DFT results

GAM predicts that AuBa8In2 (space group C2/m) (remark: doubtful: it includes the strain energy of another functional's geometry) has a formation energy from the elements of -0.10 eV atom⁻¹. r2SCAN+rVV10 gives a sheet of PbGe2Br6 (space group C2/m) (3 layers) an electron affinity (EA) of 4.18 eV. HSE06 hybrid DFT predicts that orthorhombic GaLuO3 has a calculated minimum vertical band gap of 5.715 eV. HSE06 hybrid DFT predicts that the neutral V_Ag defect (site 3 of 3) in Ag4Ba2Ge3Sn (space group P-4m2) (periodic cell with 40 atoms) has a density of states within about 0.4 eV of the Fermi energy of 0.417 states/eV per atom. PBEsol+DMFT predicts that AlPd3 (space group Pm-3m) has a calculated bandgap of 0.00 eV. HSE06 hybrid DFT gives the BaCd2Cs2Se4 (010) surface (space group C2/m) (8.9-Å-thick slab) a surface formation energy of 0.40 J/m^2. DFT (PBEsol) predicts that HgPb2S3 (space group C2/m) has a cell volume per atom of 24.5 Å³/atom. r2SCAN meta-GGA predicts that C substituting for O (site 3 of 4) in La4Al3O10 (space group I4/mmm) (5% C) has a lattice parameter along the a axis of 3.784 Å, a c-axis length of 28.04 Å, an avg. dopant–NN distance of 2.137 Å and a change in cell volume per atom of 1.284 %. r2SCAN meta-GGA gives the Bi_Ge defect in GeLa3S2 (space group P-3m1) (1 of 4 replaced) a lattice parameter along the a axis of 4.318 Å, a c-axis length of 10.40 Å, an average distance from the dopant site to its 6 nearest neighbors of 3.159 Å and a change in cell volume per atom of 1.350 %. r2SCAN meta-GGA gives the Ru_Nb defect in fergusonite yttrium niobate (1 of 4 replaced) a substitutional energy of 7.84 eV. r2SCAN meta-GGA predicts that Pb3Pt6SbZn2 (space group Pm) has a cell volume per atom of 19.9 Å³/atom. r2SCAN meta-GGA gives BaPbSrCaTe4 (space group P2/m) a formation energy from the elements of -1.60 eV atom⁻¹. HSE06+D3 predicts that a 2D slab of AlGaSSe (space group P3m1) (1L) (remark: doubtful) has an ionization potential of 6.08 eV. HSEsol+SOC predicts that the (110) surface of CaY2Se4 (space group Imma) (5.8 Å film) has an ionization potential of 5.93 eV. r2SCAN+rVV10 gives Ge substituting for As in YFe4As2 (space group P42/mnm) (1 in 8) (remark: doubtful) a net magnetic moment of the simulation cell (spin only) of 42.6 μ_B. DFT (PBEsol) predicts that Ga3Hf3NiRh2 (space group P-62m) has a softest optical mode frequency at q = 0 (negative if unstable) of 89.27 cm^-1.